First-principles data

the gas-phase ligand exchange TaH2I3 + BH3 → TaH3I2 + BH2I; ωB97X-D3(BJ); r(Ta–H) for the bond formed in the first product: 1.72 Å; MBO of the newly formed Ta–H bond in product 1: 0.95; Hirshfeld charge of Ta in the first product: 0.38 e; newly formed B–I bond distance in product 2: 2.10 Å; BO_Mayer(B–I) of the new bond in product 2: 1.36; Hirshfeld partial charge q(B) in the second product: 0.12 e
gas-phase ligand exchange Ta((CH3)3CN)(N(CH3)2)3 + AlH(CH3)2 → TaH((CH3)3CN)(N(CH3)2)2 + Al(N(CH3)2)(CH3)2; ωB97X-D3(BJ); r(Ta–H) for the bond formed in the first product: 1.82 Å; MBO of the newly formed Ta–H bond in product 1: 0.98; Hirshfeld charge of Ta in the first product: 0.59 e; newly formed Al–N bond distance in product 2: 1.78 Å; BO_Mayer(Al–N) of the new bond in product 2: 1.14; Hirshfeld partial charge q(Al) in the second product: 0.57 e